1. V2MoPd9 (No. 123): r2SCAN average Bader volume per V atom 10.3 Å3, average Bader volume per Mo atom 13.7 Å3, average Bader volume per Pd atom 15.9 Å3
2. Sc2NbRh5B2 (No. 127): r2SCAN DOS at EF 0.35 per eV per atom